Computed values

[optPBE-vdW] KBaMo6Te6 (P-6): N(E) within ~0.4 eV of E_F = 0.341 states/eV per atom
[DFT-PBEsol] Ga4B3As7 (R3m), +1% equibiaxial strain in (0001): total energy per atom referenced to zero strain = 2.163 meV atom⁻¹, avg. in-plane stress (+ = tension) = 1.842 GPa
[DFT-r2SCAN] Co5Ga6 (Immm), ε_[100] = -2%, uniaxial: average volume per atom = 12 Å3/atom
[DFT (LDA)] Ta3SnC4 (Pm) (remark: doubtful: it includes the strain energy of another functional's geometry): ΔE_f = 0.5 eV per atom